Relaxed structures from a DFT study of these cases:
- a 2-atom Sn cluster on bare RuAl(110)
- a single Sn adatom on bare RuAl(110)
- a 3-atom Sn cluster on bare RuAl(110)
- a 4-atom Sn cluster on bare RuAl(110)

They can include metastable forms and reference structures, such as a clean host or a free molecule. Learned potentials proposed many of the starting structures, and made any amorphous part.

A slab (Al32Ru32Sn4), relaxed in PBEsol with the first 32 atoms held:
68
Lattice="11.9071 0 0 -5.9535 8.4196 0 0 0 24.8" pbc="T T F"
Al 1.488 0 2
Al 4.465 0 2
Al 7.442 0 2
Al 10.419 0 2
Ru 0 2.105 2
Ru 2.977 2.105 2
Ru 5.954 2.105 2
Ru 8.93 2.105 2
Al -1.488 4.21 2
Al 1.488 4.21 2
Al 4.465 4.21 2
Al 7.442 4.21 2
Ru -2.977 6.315 2
Ru 0 6.315 2
Ru 2.977 6.315 2
Ru 5.954 6.315 2
Ru 0 0 4.105
Ru 2.977 0 4.105
Ru 5.954 0 4.105
Ru 8.93 0 4.105
Al -1.488 2.105 4.105
Al 1.488 2.105 4.105
Al 4.465 2.105 4.105
Al 7.442 2.105 4.105
Ru -2.977 4.21 4.105
Ru 0 4.21 4.105
Ru 2.977 4.21 4.105
Ru 5.954 4.21 4.105
Al -4.465 6.315 4.105
Al -1.488 6.315 4.105
Al 1.488 6.315 4.105
Al 4.465 6.315 4.105
Ru -0.025 2.107 6.188
Ru 2.981 2.105 6.191
Ru 5.975 2.103 6.192
Ru 8.931 2.105 6.188
Al -1.503 4.214 6.168
Al 1.47 4.215 6.205
Al 4.485 4.215 6.208
Al 7.457 4.211 6.167
Ru -2.978 6.323 6.205
Ru 0.001 6.315 6.203
Ru 2.976 6.306 6.204
Ru 5.954 6.314 6.204
Al -4.485 8.416 6.205
Al -1.47 8.414 6.207
Al 1.504 8.418 6.168
Al 4.451 8.417 6.167
Al 1.463 2.104 8.174
Al 4.492 2.106 8.195
Ru 2.976 0 8.327
Ru 11.833 0.004 8.322
Al 7.477 2.103 8.331
Al 10.386 2.107 8.334
Ru -2.976 4.225 8.26
Ru -0.072 4.211 8.324
Ru 2.973 4.21 8.327
Ru 6.03 4.206 8.32
Al -4.476 6.331 8.315
Al -1.482 6.329 8.308
Al 1.482 6.298 8.314
Al 4.476 6.3 8.309
Ru 0.075 8.418 8.322
Ru 2.977 8.405 8.259
Sn 4.585 0.237 10.471
Sn 1.363 0.314 10.472
Sn 1.364 3.882 10.475
Sn 4.585 3.983 10.468

A slab (Al32Ru32Sn4), relaxed in PBEsol with the first 32 atoms held:
68
Lattice="11.9071 0 0 -5.9535 8.4196 0 0 0 24.8" pbc="T T F"
Al 1.488 0 2
Al 4.465 0 2
Al 7.442 0 2
Al 10.419 0 2
Ru 0 2.105 2
Ru 2.977 2.105 2
Ru 5.954 2.105 2
Ru 8.93 2.105 2
Al -1.488 4.21 2
Al 1.488 4.21 2
Al 4.465 4.21 2
Al 7.442 4.21 2
Ru -2.977 6.315 2
Ru 0 6.315 2
Ru 2.977 6.315 2
Ru 5.954 6.315 2
Ru 0 0 4.105
Ru 2.977 0 4.105
Ru 5.954 0 4.105
Ru 8.93 0 4.105
Al -1.488 2.105 4.105
Al 1.488 2.105 4.105
Al 4.465 2.105 4.105
Al 7.442 2.105 4.105
Ru -2.977 4.21 4.105
Ru 0 4.21 4.105
Ru 2.977 4.21 4.105
Ru 5.954 4.21 4.105
Al -4.465 6.315 4.105
Al -1.488 6.315 4.105
Al 1.488 6.315 4.105
Al 4.465 6.315 4.105
Al -1.488 4.216 6.143
Al 1.499 0.004 6.153
Al 7.431 0.003 6.152
Al 10.419 -0.001 6.23
Ru -0.009 2.103 6.207
Ru 2.979 2.105 6.194
Ru 5.952 2.105 6.195
Ru 8.939 2.103 6.207
Al 1.477 4.202 6.228
Al 4.465 4.201 6.182
Al 7.453 4.202 6.228
Ru -2.975 6.314 6.197
Ru -0.001 6.314 6.197
Ru 2.959 6.309 6.188
Ru 5.971 6.308 6.189
Al -1.489 8.416 6.193
Al 4.465 6.353 8.163
Ru 2.928 0.01 8.254
Ru 6.005 0.011 8.254
Ru 8.826 -0.001 8.319
Al 10.418 2.048 8.32
Al 1.48 2.146 8.271
Al 4.465 2.054 8.306
Al 7.452 2.149 8.271
Ru -2.866 4.226 8.326
Ru -0.11 4.225 8.326
Al 1.475 6.278 8.276
Al 7.455 6.28 8.277
Al -1.488 6.399 8.327
Ru -5.854 8.417 8.319
Ru 3.025 4.2 8.356
Ru 5.906 4.2 8.356
Sn 4.461 8.16 10.378
Sn 1.348 4.186 10.47
Sn 7.582 4.182 10.471
Sn 4.465 4.791 10.613

A slab (Al32Ru32Sn4), relaxed in PBEsol with the first 32 atoms held:
68
Lattice="11.9071 0 0 -5.9535 8.4196 0 0 0 24.8" pbc="T T F"
Al 1.488 0 2
Al 4.465 0 2
Al 7.442 0 2
Al 10.419 0 2
Ru 0 2.105 2
Ru 2.977 2.105 2
Ru 5.954 2.105 2
Ru 8.93 2.105 2
Al -1.488 4.21 2
Al 1.488 4.21 2
Al 4.465 4.21 2
Al 7.442 4.21 2
Ru -2.977 6.315 2
Ru 0 6.315 2
Ru 2.977 6.315 2
Ru 5.954 6.315 2
Ru 0 0 4.105
Ru 2.977 0 4.105
Ru 5.954 0 4.105
Ru 8.93 0 4.105
Al -1.488 2.105 4.105
Al 1.488 2.105 4.105
Al 4.465 2.105 4.105
Al 7.442 2.105 4.105
Ru -2.977 4.21 4.105
Ru 0 4.21 4.105
Ru 2.977 4.21 4.105
Ru 5.954 4.21 4.105
Al -4.465 6.315 4.105
Al -1.488 6.315 4.105
Al 1.488 6.315 4.105
Al 4.465 6.315 4.105
Ru 0 2.088 6.204
Ru 2.994 2.108 6.179
Ru 5.954 2.101 6.188
Ru 8.913 2.107 6.179
Al -1.478 4.21 6.195
Al 1.479 4.211 6.194
Al 4.469 4.214 6.188
Al 7.438 4.213 6.188
Ru -2.972 6.31 6.198
Ru 0 6.322 6.191
Ru 2.972 6.311 6.197
Ru 5.954 6.327 6.195
Al -4.443 8.416 6.228
Al -1.489 8.418 6.16
Al 1.489 8.417 6.161
Al 4.444 8.416 6.227
Ru 5.953 0.004 8.233
Al 1.538 2.088 8.225
Al 10.369 2.088 8.225
Al 4.472 2.115 8.314
Al 7.435 2.114 8.314
Ru 0.001 4.199 8.346
Ru 2.983 4.213 8.263
Ru 5.953 4.207 8.263
Ru 8.925 4.212 8.264
Al -1.464 6.294 8.312
Al 1.465 6.296 8.312
Al 4.462 6.307 8.279
Al 7.445 6.307 8.28
Ru -2.889 8.405 8.343
Ru 2.89 8.405 8.343
Ru 0 0.002 8.375
Sn 1.695 0.083 10.504
Sn 10.211 0.082 10.504
Sn -0.007 3.008 10.581
Sn -0.001 1.003 12.693

A slab (Al32Ru32Sn4, net moment 2.5 μB), relaxed in r2SCAN+rVV10 with the first 32 atoms held:
68
Lattice="11.9071 0 0 -5.9535 8.4196 0 0 0 24.8" pbc="T T F"
Al 1.488 0 2
Al 4.465 0 2
Al 7.442 0 2
Al 10.419 0 2
Ru 0 2.105 2
Ru 2.977 2.105 2
Ru 5.954 2.105 2
Ru 8.93 2.105 2
Al -1.488 4.21 2
Al 1.488 4.21 2
Al 4.465 4.21 2
Al 7.442 4.21 2
Ru -2.977 6.315 2
Ru 0 6.315 2
Ru 2.977 6.315 2
Ru 5.954 6.315 2
Ru 0 0 4.105
Ru 2.977 0 4.105
Ru 5.954 0 4.105
Ru 8.93 0 4.105
Al -1.488 2.105 4.105
Al 1.488 2.105 4.105
Al 4.465 2.105 4.105
Al 7.442 2.105 4.105
Ru -2.977 4.21 4.105
Ru 0 4.21 4.105
Ru 2.977 4.21 4.105
Ru 5.954 4.21 4.105
Al -4.465 6.315 4.105
Al -1.488 6.315 4.105
Al 1.488 6.315 4.105
Al 4.465 6.315 4.105
Al 1.469 0 6.209
Al 7.459 0.003 6.168
Al 10.4 0.001 6.167
Ru -0.014 2.104 6.199
Ru 2.981 2.105 6.221
Ru 5.965 2.106 6.2
Ru 8.93 2.105 6.18
Al -1.506 4.208 6.167
Al 1.468 4.209 6.209
Al 4.486 4.212 6.21
Al 7.459 4.208 6.168
Ru -2.978 6.322 6.197
Ru 0.001 6.314 6.198
Ru 2.975 6.307 6.197
Ru 5.955 6.315 6.198
Al -1.467 8.419 6.21
Al 1.451 2.106 8.231
Al 4.508 2.105 8.246
Ru 6.036 0.003 8.341
Ru 11.825 0.003 8.339
Al 7.483 2.106 8.3
Al 10.376 2.104 8.302
Ru -2.977 4.222 8.28
Ru -0.083 4.205 8.339
Ru 2.977 4.212 8.346
Ru 6.036 4.21 8.341
Al -4.473 6.332 8.277
Al -1.479 6.327 8.268
Al 1.478 6.298 8.277
Al 4.472 6.302 8.268
Ru -2.977 8.418 8.346
Ru 2.977 8.408 8.28
Sn 4.59 -0.001 10.487
Sn 1.361 0.092 10.488
Sn 1.361 4.124 10.487
Sn 4.591 4.207 10.487

A slab (Al32Ru32Sn4), relaxed in RPBE with the first 32 atoms held:
68
Lattice="11.9071 0 0 -5.9535 8.4196 0 0 0 24.8" pbc="T T F"
Al 1.488 0 2
Al 4.465 0 2
Al 7.442 0 2
Al 10.419 0 2
Ru 0 2.105 2
Ru 2.977 2.105 2
Ru 5.954 2.105 2
Ru 8.93 2.105 2
Al -1.488 4.21 2
Al 1.488 4.21 2
Al 4.465 4.21 2
Al 7.442 4.21 2
Ru -2.977 6.315 2
Ru 0 6.315 2
Ru 2.977 6.315 2
Ru 5.954 6.315 2
Ru 0 0 4.105
Ru 2.977 0 4.105
Ru 5.954 0 4.105
Ru 8.93 0 4.105
Al -1.488 2.105 4.105
Al 1.488 2.105 4.105
Al 4.465 2.105 4.105
Al 7.442 2.105 4.105
Ru -2.977 4.21 4.105
Ru 0 4.21 4.105
Ru 2.977 4.21 4.105
Ru 5.954 4.21 4.105
Al -4.465 6.315 4.105
Al -1.488 6.315 4.105
Al 1.488 6.315 4.105
Al 4.465 6.315 4.105
Ru -0.02 2.105 6.244
Ru 5.971 2.105 6.247
Ru 8.931 2.105 6.236
Al -1.502 4.213 6.222
Al 7.456 4.212 6.221
Al 1.502 8.418 6.221
Al 4.452 8.416 6.221
Ru 2.98 2.105 6.252
Al 1.473 4.212 6.268
Al 4.481 4.213 6.27
Ru -2.978 6.327 6.252
Ru 0.001 6.315 6.254
Ru 2.976 6.303 6.252
Ru 5.954 6.315 6.254
Al -4.481 8.418 6.268
Al -1.473 8.417 6.27
Al 1.458 2.105 8.294
Al 4.497 2.105 8.312
Ru 6.033 0 8.445
Ru 11.829 0.001 8.446
Al 7.482 2.104 8.43
Al 10.38 2.106 8.433
Ru -2.976 4.228 8.371
Ru -0.078 4.21 8.446
Ru 6.034 4.209 8.446
Al -4.472 6.337 8.409
Al -1.484 6.334 8.403
Al 1.483 6.293 8.409
Al 4.471 6.295 8.402
Ru 2.978 8.402 8.371
Ru 2.975 0.006 8.468
Ru 2.975 4.204 8.468
Sn 4.613 0.18 10.666
Sn 1.337 0.264 10.67
Sn 1.336 3.943 10.67
Sn 4.612 4.032 10.666

A slab (Al32Ru32Sn4, net moment 0.8 μB), relaxed in r2SCAN+rVV10 with the first 32 atoms held:
68
Lattice="11.9071 0 0 -5.9535 8.4196 0 0 0 24.8" pbc="T T F"
Al 1.488 0 2
Al 4.465 0 2
Al 7.442 0 2
Al 10.419 0 2
Ru 0 2.105 2
Ru 2.977 2.105 2
Ru 5.954 2.105 2
Ru 8.93 2.105 2
Al -1.488 4.21 2
Al 1.488 4.21 2
Al 4.465 4.21 2
Al 7.442 4.21 2
Ru -2.977 6.315 2
Ru 0 6.315 2
Ru 2.977 6.315 2
Ru 5.954 6.315 2
Ru 0 0 4.105
Ru 2.977 0 4.105
Ru 5.954 0 4.105
Ru 8.93 0 4.105
Al -1.488 2.105 4.105
Al 1.488 2.105 4.105
Al 4.465 2.105 4.105
Al 7.442 2.105 4.105
Ru -2.977 4.21 4.105
Ru 0 4.21 4.105
Ru 2.977 4.21 4.105
Ru 5.954 4.21 4.105
Al -4.465 6.315 4.105
Al -1.488 6.315 4.105
Al 1.488 6.315 4.105
Al 4.465 6.315 4.105
Ru 0 2.089 6.214
Ru 2.994 2.11 6.187
Ru 5.954 2.102 6.196
Ru 8.913 2.11 6.187
Al -1.48 4.211 6.198
Al 1.48 4.211 6.198
Al 4.47 4.214 6.189
Al 7.437 4.214 6.189
Ru -2.974 6.31 6.202
Ru 0 6.322 6.193
Ru 2.974 6.31 6.202
Ru 5.954 6.327 6.205
Al -4.44 8.418 6.228
Al -1.487 8.418 6.159
Al 1.487 8.418 6.159
Al 4.44 8.418 6.228
Al 1.539 2.083 8.222
Al 10.368 2.083 8.222
Ru 5.953 0.006 8.253
Al 4.473 2.116 8.301
Al 7.434 2.115 8.301
Ru 2.986 4.215 8.293
Ru 5.954 4.213 8.293
Ru 8.92 4.214 8.294
Al -4.458 6.315 8.269
Al -1.462 6.294 8.293
Al 1.462 6.295 8.294
Al 4.458 6.315 8.269
Ru 0 0.002 8.393
Ru 0.001 4.199 8.37
Ru -2.881 8.405 8.36
Ru 2.881 8.405 8.36
Sn 1.705 0.06 10.519
Sn 10.202 0.061 10.519
Sn 0.001 2.987 10.59
Sn 0 0.977 12.707

A slab (Al32Ru32Sn4), relaxed in RPBE with the first 32 atoms held:
68
Lattice="11.9071 0 0 -5.9535 8.4196 0 0 0 24.8" pbc="T T F"
Al 1.488 0 2
Al 4.465 0 2
Al 7.442 0 2
Al 10.419 0 2
Ru 0 2.105 2
Ru 2.977 2.105 2
Ru 5.954 2.105 2
Ru 8.93 2.105 2
Al -1.488 4.21 2
Al 1.488 4.21 2
Al 4.465 4.21 2
Al 7.442 4.21 2
Ru -2.977 6.315 2
Ru 0 6.315 2
Ru 2.977 6.315 2
Ru 5.954 6.315 2
Ru 0 0 4.105
Ru 2.977 0 4.105
Ru 5.954 0 4.105
Ru 8.93 0 4.105
Al -1.488 2.105 4.105
Al 1.488 2.105 4.105
Al 4.465 2.105 4.105
Al 7.442 2.105 4.105
Ru -2.977 4.21 4.105
Ru 0 4.21 4.105
Ru 2.977 4.21 4.105
Ru 5.954 4.21 4.105
Al -4.465 6.315 4.105
Al -1.488 6.315 4.105
Al 1.488 6.315 4.105
Al 4.465 6.315 4.105
Ru 2.991 2.108 6.234
Ru 5.954 2.101 6.24
Ru 8.916 2.108 6.234
Al 4.471 4.214 6.244
Al 7.437 4.214 6.244
Ru -2.973 6.311 6.247
Ru 0 6.32 6.241
Ru 2.973 6.311 6.247
Ru 5.954 6.332 6.247
Al -1.491 8.418 6.215
Al 1.491 8.418 6.215
Ru 0 2.087 6.264
Al -1.477 4.21 6.252
Al 1.477 4.21 6.252
Al -4.444 8.418 6.292
Al 4.444 8.418 6.292
Ru 5.953 0.006 8.341
Al 1.536 2.081 8.336
Al 10.371 2.081 8.335
Al 4.473 2.118 8.414
Al 7.434 2.118 8.414
Ru -2.979 4.213 8.377
Ru 2.979 4.213 8.377
Ru 5.954 4.213 8.381
Al -4.458 6.313 8.376
Al -1.462 6.294 8.407
Al 1.462 6.295 8.407
Al 4.459 6.312 8.376
Ru 0 -0.001 8.52
Ru 0.001 4.195 8.479
Ru -2.885 8.405 8.475
Ru 2.886 8.405 8.475
Sn 1.723 0.051 10.703
Sn 10.184 0.052 10.702
Sn 0 3.033 10.77
Sn -0.001 1.002 12.945
